- carbon adatom on carbon-precovered molybdenum (321) (9.0 × 10¹⁴ preadsorbed atoms/cm²), supercell area of 1.11 nm²: rev-vdW-DF2 (remark: the surface itself rearranges; the search may have missed a lower arrangement of the layer; may include a further rebuilding of the surface) work function shift upon adsorption 0.02 eV
- B1 MgO, Zr substitutional on Mg (Zr_Mg), defect charge +1, spin moment 1 μ_B, 1×10²⁰ defects per cm³, phonon-electron scattering not included: HSE06 (partly with r²SCAN force constants) + T-matrix and Boltzmann transport (remark: the same calculation in r2SCAN missed its lab check on dopants that give free carriers; the defect's scattering is probably a little low; leaves out scattering by the defect's spin or reorientation) average phonon-defect scattering rate at 2 THz due to force-constant changes only 0.32 ns⁻¹, average phonon-defect scattering rate at 3 THz due to force-constant changes only 1.7 ns⁻¹, average phonon-defect scattering rate at 4 THz due to force-constant changes only 5.3 ns⁻¹, average phonon-defect scattering rate at 6 THz due to force-constant changes only 20 ns⁻¹, average phonon-defect scattering rate at 8 THz due to force-constant changes only 66 ns⁻¹, average phonon-defect scattering rate at 12 THz due to force-constant changes only 170 ns⁻¹